## InGaZnO₄ (amorphous), H atom (neighbours Ga at 1.73 Å (which has 4 O), In at 2.11 Å (5 O), In at 2.45 Å (5 O); nearest O at 2.56 and 2.66 Å) at an O vacancy holding one H (charge +1; as H on metal; the missing O was bonded to 3 In and 1 Ga; nearest metals Ga at 1.9 Å, In at 2.2 Å, In at 2.4 Å, In at 2.6 Å and Ga at 3.6 Å)
DFT (r2SCAN) results
remark: such values missed their lab check, which had only other elements; a learned potential made the glass
²H quadrupole coupling constant C_Q: 0.055 MHz
electric field gradient asymmetry parameter: 0.22